Calculated properties

Q: What does r²SCAN+rVV10 give for GdTaO4(001) (P2/c)/HfO2(010) (Pbca)?
A: The work of separation (WoS) is 2.98 J m-2, the shortest distance across the interface is 2.02 Å and the interface dipole is -0.07 eV.

Task: estimate the HSE06 + SOC result for In0.125Ga0.875As0.6875P0.3125/GaAs on GaAs(001).
Answer: barrier height for electrons going from In0.125Ga0.875As0.6875P0.3125 to GaAs -0.030 eV, barrier height for holes going from In0.125Ga0.875As0.6875P0.3125 to GaAs -0.105 eV, computed band gap of In0.125Ga0.875As0.6875P0.3125 1.439 eV and computed band gap of GaAs 1.304 eV

Task: estimate the r²SCAN with hybrid band edges result for Ca0.9Ti0.1O1.1 on top of 4H-SiC (remark: a learned potential made the glass).
Answer: valence band discontinuity (barrier for holes) 2.578 eV

Task: estimate the r²SCAN with HSE06 band edges result for SiO2 with a RuTa metal gate (remark: a learned potential made the glass; doubtful).
Answer: p-type Schottky barrier height 5.096 eV

Task: estimate the r²SCAN+rVV10 result for Ta(110) on Ta-ended TaN(10−12) (tungsten carbide structure).
Answer: interfacial separation 2.14 Å

In experiments on the interface of CdS with InP, the conduction band offset is 0.56 eV (in size, p-InP on N-CdS, C-V intercept).
Q: What does HSE06 + SOC give for the CdS/InP heterojunction grown on InP(110) (remark: this method failed a lab check: barrier for electrons)?
A: The barrier height for electrons going from CdS to InP is 0.208 eV.

Q: What does a dielectric-dependent hybrid + SOC give for the LaxBi1−xAlO3 (x = 0.5)/LaAlO3 heterojunction grown on LaAlO3(001)?
A: The barrier height for holes going from La0.5Bi0.5AlO3 to LaAlO3 is 0.457 eV, the computed band gap of La0.5Bi0.5AlO3 is 4.157 eV and the computed band gap of LaAlO3 is 5.680 eV.

Q: What does r2SCAN give for Cu3Se2 on Si(111)?
A: The interfacial energy σ is 0.27 J m-2.

Task: estimate the r²SCAN+rVV10 with HSE06 band edges result for a film of AuSn(10-10) (P63/mmc) on SrIn2P2(0001) (P63/mmc) (remark: this method failed a lab check: a barrier's change between two metals on one substrate).
Answer: n-type Schottky barrier height 0.88 eV and p-type Schottky barrier height 0.12 eV

Task: estimate the r²SCAN+rVV10 result for HfN(100) (Fm-3m)/CaMg2N2(0001) (P-3m1) (remark: this method failed a lab check: work of separation).
Answer: work of separation (WoS) 1.34 J m-2

Task: estimate the r²SCAN+rVV10 result for R-3m AgScO2(01-12) on F-43m AlSb(110).
Answer: work of separation (WoS) 0.82 J m-2, shortest distance across the interface 1.76 Å and interface dipole -0.90 eV

Task: estimate the r2SCAN result for HfRu on amorphous HfO2 (remark: a learned potential made the glass; this method failed a lab check: effective work function on HfO₂).
Answer: effective work function 3.732 eV

Q: What does r²SCAN+rVV10 give for the ZnS(110) (F-43m)/BeSe(110) (F-43m) heterointerface (remark: this method missed its lab check)?
A: The barrier height for electrons going from BeSe to ZnS is -0.63 eV.

Task: estimate the r2SCAN result for amorphous Si0.8Ti0.2O2 on 4H-SiC (remark: a learned potential made the glass).
Answer: dielectric film density 2.360 g/cm3 and insulator's high-frequency relative permittivity ε∞ 2.444

Task: estimate the r²SCAN+rVV10 with HSE06 band edges result for the Ca2Ge(011) (Pnma)/LaAlO3(110) (Pm-3m) heterointerface.
Answer: barrier height for holes going from Ca2Ge to LaAlO3 4.60 eV and barrier height for electrons going from LaAlO3 to Ca2Ge 0.42 eV

Q: What does r²SCAN+rVV10 give for ScSi(010) (Cmcm)/AlInAs2(100) (P-4m2) [zincblende (110)]?
A: The shortest distance across the interface is 2.59 Å and the interface dipole is -1.79 eV.

Task: estimate the r2SCAN result for a Co contact to β-Ga2O3(010).
Answer: interfacial energy σ 2.22 J m-2

Q: What does r²SCAN+rVV10 with HSE06 band edges give for a film of Sc2C(10-10) (P-3m1) on YTaO4(001) (P2/c) (remark: this method failed a lab check: a barrier's change between two metals on one substrate)?
A: The n-type Schottky barrier height is 0.59 eV and the p-type Schottky barrier height is 5.04 eV.

Task: estimate the HSE06 + SOC result for the CdS1−xSex (x = 0.8125)/MgS0.0625Se0.4375Te0.5 heterojunction grown on ZnTe(001).
Answer: barrier height for electrons going from CdS0.1875Se0.8125 to MgS0.0625Se0.4375Te0.5 1.475 eV, barrier height for holes going from CdS0.1875Se0.8125 to MgS0.0625Se0.4375Te0.5 -0.095 eV, computed band gap of CdS0.1875Se0.8125 1.474 eV and computed band gap of MgS0.0625Se0.4375Te0.5 2.854 eV

Q: What does r²SCAN+rVV10 give for HoMg(100) (Pm-3m)/SrHCl(001) (P4/nmm)?
A: The shortest distance across the interface is 2.79 Å and the interface dipole is 0.48 eV.

Task: estimate the r²SCAN+rVV10 result for In2S3(001) (I41/amd)/Cu2CdSnS4(001) (I-42m).
Answer: work of separation (WoS) 0.61 J m-2, shortest distance across the interface 2.40 Å and interface dipole 0.20 eV

Q: What does r²SCAN+rVV10 with HSE06 band edges give for the La2Hf2O7(110) (Fd-3m)/Sr3BiN(110) (Pm-3m) heterointerface?
A: The barrier height for holes going from La2Hf2O7 to Sr3BiN is -4.05 eV and the barrier height for electrons going from Sr3BiN to La2Hf2O7 is 1.13 eV.

Task: estimate the r²SCAN+rVV10 with HSE06 band edges result for a film of Ru(0001) (P63/mmc) on AgCuS(001) (Cmcm) (remark: this method failed a lab check: a barrier's change between two metals on one substrate).
Answer: n-type Schottky barrier height 0.74 eV and p-type Schottky barrier height 0.39 eV

Q: What does r2SCAN give for a Pt3Te4 contact to GaN(000-1)?
A: The interfacial energy σ is 1.21 J m-2.

Q: What does r²SCAN+rVV10 with HSE06 band edges give for a film of Nb2B3(010) (Cmcm) on KO(010) (Cmce) (remark: this method failed a lab check: a barrier's change between two metals on one substrate)?
A: The n-type Schottky barrier height is 3.35 eV and the p-type Schottky barrier height is 0.89 eV.

Q: What does r²SCAN+rVV10 give for NiAl(110)/Ta-terminated CuAl2-type Ta2B(001)?
A: The interfacial cleavage energy is 3.88 J m-2, the work of adhesion Wad (at most 2γ_metal) is 3.88 J m-2, the wetting angle is 19 ° and the interfacial separation is 2.29 Å.

Q: What does r²SCAN+rVV10 give for Fm-3m Ag(111) on R-3c IrF3(0001)?
A: The shortest distance across the interface is 2.35 Å and the interface dipole is -2.04 eV.

Task: estimate the r²SCAN+rVV10 with HSE06 band edges result for the MoxW1−xS2 (x = 0.75)/WSSe vdW heterojunction.
Answer: barrier height for electrons going from WSSe to Mo0.75W0.25S2 -0.725 eV

Task: estimate the r²SCAN+rVV10 result for MoTe2(001) (P21/m)/Os(0001) (P63/mmc).
Answer: work of separation (WoS) 1.72 J m-2, shortest distance across the interface 2.65 Å and work function of MoTe2 minus that of Os -0.68 eV

Q: What does r2SCAN give for Ta2Ni on Ge(111)?
A: The interfacial energy σ is 0.56 J m-2.

Task: estimate the r²SCAN+rVV10 with HSE06 band edges result for Cr(110) on BaO-ended BaSnO3(001) (cubic perovskite structure) (remark: the interface didn't stay intact).
Answer: n-type Schottky barrier height -0.99 eV

Task: estimate the r²SCAN+rVV10 with HSE06 band edges result for Mo(110)/Sr-terminated orthorhombic perovskite-type SrZrO3(101).
Answer: n-type Schottky barrier height 1.18 eV